Calculated properties

Calculations on Sr4AsBiO in I4mm (on the lattice of Sr4PBiO) with DFT (r2SCAN) (remark: without LO-TO splitting) yield a maximum zone-center phonon frequency (no LO-TO splitting) of 320 cm^-1.